Simulation summary

| formula | symmetry | method | remark | elastic stiffness constant C$_{44}$ [GPa] | Poisson's ratio (Hill) | longitudinal wave speed c$_L$ in a polycrystal [km s⁻¹] | transverse acoustic velocity v$_T$ in polycrystalline form [km s⁻¹] | θ$_D$ from the mean sound velocity [K] |
|---|---|---|---|---|---|---|---|---|
| MnPt$_2$Co | I4/mmm | SevenNet-l3i5 (machine-learned potential) | not the ground state | 107.7 | 0.270 | 4.204 | 2.359 | 324.8 |